alpha-quartz SiO2 (P3_221, #154), complex formed by a B substitutional on Si and a P substitutional on Si, charge +1, spin 1/2, about C1 symmetry, nucleus: O with 2 Si at 1.61 to 1.62 Å, 4.47 Å from the atom with the most spin / HSE06 / ¹⁷O principal hyperfine coupling constant (smallest in magnitude) -0.81 MHz / oxygen-17 hyperfine interaction tensor eigenvalue with the middle absolute value -1.00 MHz / ¹⁷O A-tensor eigenvalue of largest magnitude -13.0 MHz / core-polarisation term of the isotropic ¹⁷O HFCC 3.17 MHz
monoclinic HfO2 (P2_1/c, #14), Mn substitutional on Hf, charge 0, spin 3/2, about C1 symmetry, nucleus: O with 1 Mn at 1.93 Å and 2 Hf at 2.14 to 2.19 Å, 1.93 Å from the atom with the most spin / HSE06 / ¹⁷O principal hyperfine coupling constant (smallest in magnitude) -1.17 MHz / oxygen-17 hyperfine interaction tensor eigenvalue with the middle absolute value -4.03 MHz / ¹⁷O A-tensor eigenvalue of largest magnitude 12.3 MHz / core-polarisation term of the isotropic ¹⁷O HFCC -1.39 MHz